- W2Ta2O11 (#166): DFT (PBE) calculated density 6.01 g/cm3, E_compound − E_competing phases -5 meV atom⁻¹, cohesive energy of the solid 6.98 eV per atom
- P4N4Br8 (#82): r2SCAN+rVV10 calculated density 3.35 g/cm3, E_compound − E_competing phases 15 meV atom⁻¹, cohesive energy of the solid 3.22 eV per atom [experiment: P4N4Br8 (Pnma): density = 3.18 g/cm³ (single crystal, X-ray)]